## AlWO4 (Pmn21)
PBEsol results
total magnetic moment per atom: 0.00 Bohr magnetons per atom

## In5AlI8 (F-43m)
r2SCAN+rVV10 results
V/N: 46.0 Å³ per atom

## ScSiSe₃ (No. 148)
r2SCAN results
total magnetic moment per atom: 0.00 Bohr magnetons per atom

## Hf₃CoIr₂Bi₃(031) surface (No. 44), spin-paired calculation
r2SCAN results
remark: may be polar
E_surf: 1.62 J m-2